Computed values

MoO2Cl2 on clean β-Mo2N(001), adsorbed as the whole molecule, 0.69 per square nanometre
functional: rev-vdW-DF2
remark: the surface is metastable, as it has a lower form
min. d(O–Mo), adsorbate O to surface Mo: 1.98 Å